Within r2SCAN, the (100) facet of Ba5ZrN4F2 (No. 38) (Ba2N termination above ZrN2, from the bulk band edges) (remark: The ionisation energy lies outside the usual range, so it may be wrong) is found to have an E_vac − E_VBM of 1.8 eV.

The (111) facet of Na5VO5 (No. 57) (a half-occupied layer of Na4O2 termination above 2 Na, from the bulk band edges) was studied in r2SCAN, where its E_vac − E_VBM equals 3.4 eV.

Within HSE06, the (110) facet of MgSO4 (No. 63) (a half-occupied layer of Mg termination above O, from the bulk band edges) is found to have an E_vac − E_VBM of 8.5 eV.

Within r2SCAN, the (11-20) facet of ordered Mg0.5Zn0.5O (No. 166) (MgZnO2 termination above MgZnO2, from the bulk band edges) is found to have an E_vac − E_VBM of 5.6 eV.

Within r2SCAN+rVV10, the (100) facet of InSb3S6 (No. 11) (S termination above Sb, from the bulk band edges) is found to have an E_vac − E_VBM of 5.3 eV.

The (010) facet of Ag2SiS3 (No. 9) (S termination above SiS, from the bulk band edges) was studied in r2SCAN, where its E_vac − E_VBM equals 5.8 eV.

The (010) facet of Al3BN4 (No. 8) (Al3BN4 termination above Al3BN4, from the bulk band edges) was studied in r2SCAN, where its E_vac − E_VBM equals 5.7 eV.

The (010) facet of β-Sr2SiO4 (No. 14) (a half-occupied layer of Sr2O2 termination above Sr, from the bulk band edges) was studied in HSE06, where its E_vac − E_VBM equals 5.2 eV.